First-principles data

r2SCAN meta-GGA predicts that an In atom (neighbours O at 2.07, 2.12, 2.16 and 2.28 Å; H at 1.92 Å; nearest metal Ga at 3.11 Å; 1.92 Å from the defect) at an O vacancy holding one H (charge +1; as H on metal; the missing O was bonded to 2 In and 2 Zn; nearest metals In at 1.9 Å, In at 2.4 Å, Zn at 2.8 Å, Zn at 2.8 Å and Zn at 3.0 Å) in amorphous InGaZnO$_{4}$ quenched at 270 K/ps (remark: not checked against measurements; a learned potential made the glass; without the cell's charged background, about 0.2 eV higher per unit of positive charge; with the core hole its sign may differ) has an In 1s binding energy shift in the initial-state approximation, relative to the In mean in the pristine film of 0.61 eV and an In 1s BE shift (initial state only, same atom, defective minus pristine) of 0.58 eV.